Calculated properties

Within r2SCAN ΔSCF, a pair made of a native oxygen interstitial and an aluminum atom occupying a gallium lattice site (O(i)–Al(Ga)) in InGaZnO4 [P2/m] (Ga and Zn ordered in rows, charge -2, atom: O with 1 Ga at 1.87 Å, 3 Zn at 1.98 to 2.15 Å and 1 O at 2.42 Å, part of the defect) (remark: such values missed their lab check) is found to have an O 1s core-level shift with respect to the site-averaged pristine bulk value of -2.16 eV, an initial-state contribution to the O 1s core-level shift relative to the average over O sites in the perfect crystal of -2.12 eV and a final-state relaxation contribution to the O 1s BE shift from the perfect-lattice O site average of -0.04 eV.